First-principles data

Q: What does r²SCAN give for NiRh<sub>2</sub>Al<sub>3</sub> (space group P4/mmm, tetragonal)?
A: The plasma energy is 4.96 eV, the √⟨v_F²⟩ is 5.06 ×10⁵ m/s, the ρ<sub>0λ</sub> product is 12.8 ×10⁻¹⁶ Ω m², the ħω_p,min is 4.42 eV, the maximum Drude plasma frequency is 5.20 eV and the ρ × λ (best axis) is 12.1 ×10⁻¹⁶ Ω m².

Task: estimate the r²SCAN result for CaScMg6 (space group P4/mmm).
Answer: plasma energy 4.31 eV, √⟨v_F²⟩ 5.09 ×10⁵ m/s, ρ<sub>0λ</sub> product 14.6 ×10⁻¹⁶ Ω m², ħω_p,min 4.23 eV, maximum Drude plasma frequency 4.35 eV and ρ × λ (best axis) 14.4 ×10⁻¹⁶ Ω m²